{"compound": "AgPdO2", "space_group": "Pmmm", "method": "PET-OMAD-S (machine-learned potential)", "lowest optical phonon at the zone centre (negative if imaginary) [cm⁻¹]": 106.3}